DFT results

Q: What does MACE-MPA-0 (machine-learned potential) give for a neutral As monovacancy (5-fold site) in neptunium diarsenide (P4/nmm, No. 129) (neptunium-rich, 24 atoms/cell)?
A: The formation energy is 1.04 eV.

Q: What does DFT-PBEsol give for a neutral F monovacancy (next to 2 Li and 2 Mn) in Li2MnF5 (C2/c, No. 15) (32-atom supercell, referenced to the pure elements)?
A: The formation energy is 4.18 eV.

Task: estimate the DFT-r2SCAN result for a neutral Ga antisite on the Mo site in MoGaO4 (I41md, No. 109) (36-atom supercell, referenced to the pure elements).
Answer: formation energy 1.20 eV

Q: What does vdW-DF3-opt1 give for a neutral Cs interstitial in Cs2AsTe3 (P21/c) (24-atom cell, from the pure elements) (remark: doubtful: it includes the strain energy of another functional's geometry)?
A: The formation energy is -0.84 eV.

Q: What does BEEF-vdW give for a neutral C antisite on the Co site in LaCoC (P42/mmc, No. 131) (24-atom supercell, referenced to the pure elements) (remark: doubtful: it includes the strain energy of another functional's geometry)?
A: The formation energy is 0.76 eV.

Q: What does DFT-PBEsol give for a neutral Mo antisite on the Co site in TaMoRh3Co3 (P-6m2, No. 187) (24-atom supercell, referenced to the pure elements)?
A: The formation energy is 0.80 eV.

Q: What does DFT-HSE06 give for a neutral C interstitial in Ga5AlSn (P4/mmm) (28-atom cell, from the pure elements) (remark: doubtful: it includes the strain energy of another functional's geometry)?
A: The formation energy is 5.10 eV.

Task: estimate the DFT-r2SCAN result for a neutral Ge monovacancy in Ba2GeO2Te2 (P21/m, No. 11) (28-atom supercell, referenced to the pure elements).
Answer: formation energy 4.71 eV

Q: What does DFT-r2SCAN give for neutral interstitial Sb in uranium antimonide (Fm-3m, No. 225) (antimony-rich, 32 atoms/cell) (remark: doubtful: it includes the strain energy of another functional's geometry)?
A: The formation energy is 2.30 eV.

Q: What does OFR2 give for a neutral Pt monovacancy (site 3 of 3) in La2Pt4AlGe3 (P-4m2, No. 115) (30-atom supercell, referenced to the pure elements) (remark: doubtful: it includes the strain energy of another functional's geometry)?
A: The formation energy is 2.87 eV.

Task: estimate the DFT (LDA) result for a neutral Ge monovacancy in Ca2Cu3Ge (P63/mmc, No. 194) (36-atom supercell, referenced to the pure elements) (remark: doubtful: it includes the strain energy of another functional's geometry).
Answer: formation energy 3.09 eV

Task: estimate the DFT-r2SCAN result for a neutral N interstitial in Sc2TiZnN (P4/mmm) (30-atom cell, from the pure elements).
Answer: formation energy -2.64 eV

Q: What does DFT (LDA) give for a neutral Ge monovacancy in LaNi2GeN (C2/c, No. 15) (30-atom supercell, referenced to the pure elements) (remark: doubtful: it includes the strain energy of another functional's geometry)?
A: The formation energy is 3.06 eV.

Q: What does DFT-r2SCAN give for a neutral Ge vacancy in BaAlGe (P63/mmc) (48-atom cell, from the pure elements)?
A: The formation energy is 2.63 eV.

Q: What does PET-OMAD-S (machine-learned potential) give for a neutral Te vacancy (site 3 of 3) in SnGe4S2Te3 (Cm) (30-atom cell, from the pure elements)?
A: The formation energy is 1.90 eV.

Q: What does DFT-HSE06 give for a neutral Ca monovacancy in CaFeB (P4/nmm, No. 129) (24-atom supercell, referenced to the pure elements) (remark: doubtful: it includes the strain energy of another functional's geometry)?
A: The formation energy is 1.82 eV.

Task: estimate the DFT-HSE06 result for a neutral Al antisite on the Ga site (site 1 of 3) in Ga3Al3N5P (Cm, No. 8) (36-atom supercell, referenced to the pure elements) (remark: doubtful: it includes the strain energy of another functional's geometry).
Answer: formation energy -1.42 eV

Q: What does PET-OMAD-S (machine-learned potential) give for neutral C in an interstitial position in Ca2Pd3AuSi4 (P-4m2, No. 115) (30-atom supercell, referenced to the pure elements)?
A: The formation energy is 1.94 eV.

Q: What does DFT-PBEsol give for a neutral Zr monovacancy (site 4 of 5) in ScZr12Al3 (P4/mmm, No. 123) (32-atom supercell, referenced to the pure elements)?
A: The formation energy is 2.22 eV.

Q: What does DFT-PBEsol give for a neutral Hg antisite on the S site in ordered Hg0.25Zn0.75S0.25Te0.75 (P3m1, No. 156) (32-atom supercell, referenced to the pure elements)?
A: The formation energy is 2.74 eV.

Q: What does DFT-PBEsol give for a neutral Zn-on-Al antisite (4-fold site) in La2Pd4ZnAl3 (C222) (30-atom cell, from the pure elements)?
A: The formation energy is 0.53 eV.

Q: What does DFT-r2SCAN give for a neutral Zn vacancy (site 2 of 3) in Pd4AuZn5 (P4/mmm) (40-atom cell, from the pure elements)?
A: The formation energy is 1.00 eV.

Task: estimate the DFT-PBEsol result for neutral interstitial S in CdHg2S3 (I-4m2, No. 119) (30-atom supercell, referenced to the pure elements).
Answer: formation energy 1.24 eV

Q: What does DFT-HSE06 give for a neutral Pd monovacancy (next to 8 Mg and 2 Pd) in SrMg9Pd3 (P-1, No. 2) (26-atom supercell, referenced to the pure elements) (remark: doubtful: it includes the strain energy of another functional's geometry)?
A: The formation energy is 2.73 eV.

Q: What does PET-OMAD-S (machine-learned potential) give for a neutral Au monovacancy (site 1 of 2) in Pd12Au3Bi (P4/mmm, No. 123) (32-atom supercell, referenced to the pure elements)?
A: The formation energy is 1.78 eV.

Q: What does DFT-r2SCAN give for a neutral O monovacancy (site 4 of 6) in KZnB3O6 (P-1, No. 2) (44-atom supercell, referenced to the pure elements)?
A: The formation energy is 6.18 eV.

Q: What does SevenNet-l3i5 (machine-learned potential) give for neutral interstitial Pd in PtPdTeSe3 (Pc, No. 7) (24-atom supercell, referenced to the pure elements)?
A: The formation energy is 0.14 eV.

Task: estimate the r2SCAN+rVV10 result for a neutral Sn-on-Pb antisite (site 1 of 4) in Pb4Cd3SnSe8 (Pm) (32-atom cell, from the pure elements) (remark: doubtful: it includes the strain energy of another functional's geometry).
Answer: formation energy 0.53 eV

Q: What does TM give for a neutral vanadium monovacancy (next to 4 Cr and 4 Mo) in V4MoCr3 (Pmmm, No. 47) (32-atom supercell, referenced to the pure elements) (remark: doubtful: it includes the strain energy of another functional's geometry)?
A: The formation energy is 3.77 eV.

Q: What does rVV10 give for a neutral S monovacancy in arsenic monosulfide (C2/m, No. 12) (arsenic-rich, 36 atoms/cell)?
A: The formation energy is 1.13 eV.

Task: estimate the PET-OMat-S (machine-learned potential) result for a neutral Zn monovacancy (site 1 of 3) in ordered Mg1.5Zn1.5La (R3m, No. 160) (32-atom supercell, referenced to the pure elements).
Answer: formation energy 0.83 eV

Task: estimate the MACE-MPA-0 (machine-learned potential) result for a neutral Hf monovacancy in full-Heusler HfCo2Ga (32-atom supercell, referenced to the pure elements).
Answer: formation energy 3.52 eV